formula; space group; case; functional; remark; result
monoclinic Sr4P2ClBr; P2/m, monoclinic; neutral Li_i, 32-atom cell, from the pure elements; DFT (PBEsol); -; defect formation energy 0.75 eV
Cu2HgSiSe4; Pmn21; Sn substituting for Si, 1 in 4; r2SCAN meta-GGA; -; "lattice parameter along the a axis 8.097 Å; b 6.879 Å; length of lattice vector c 6.635 Å; mean dopant–neighbour distance over the 4 closest atoms 2.560 Å; volume change per atom 2.388 %"
rhombohedral MgTe; R-3m, rhombohedral; two-dimensional (2D) nanosheet, 3 layers; HSEsol; -; ionization energy 6.18 eV
Sc2TiRu3Si3; Amm2; (010) surface, 5.8 Å film; rev-vdW-DF2; doubtful: it includes the strain energy of another functional's geometry; specific surface energy 2.42 J/m2
orthorhombic Nb5Bi; Cmmm, orthorhombic; (100) surface, 4.6 Å film; PET-MAD-S 1.6 (machine-learned potential); -; specific surface energy 1.79 J/m2
In4Cu4Bi3Sb; P-43m; -; BEEF-vdW; doubtful: it includes the strain energy of another functional's geometry; ΔH_mix relative to InCuSb (F-43m) and InCuBi (F-43m) -0.444 meV/atom
tetragonal PdAu9Ag2; P4/mmm, tetragonal; -; WC; -; density of electronic states g(E) within roughly 0.4 eV on either side of the Fermi level 0.311 states/eV per atom
monoclinic Au3Ag2In2; C2/m, monoclinic; -; r2SCAN meta-GGA; -; computed energy band gap 0.00 eV
tetragonal Sr3Mg4Y; P4/mmm, tetragonal; neutral Sr_i, 32-atom cell, from the pure elements; SCAN; doubtful: it includes the strain energy of another functional's geometry; defect formation energy 2.29 eV
cubic SrCaRuH6; F-43m, cubic; -; HSE06 hybrid DFT; -; formation energy -0.71 eV atom⁻¹
monoclinic AgSbS3; C2/m, monoclinic; -; vdW-DF3-opt1; doubtful: it includes the strain energy of another functional's geometry; formation energy -0.20 eV atom⁻¹
cubic Ti3Sn; Pm-3m, cubic; Hf_Sn, 1 in 8; vdW-DF-C09; -; density of electronic states g(E) within roughly 0.4 eV on either side of the Fermi level 1.420 states/eV per atom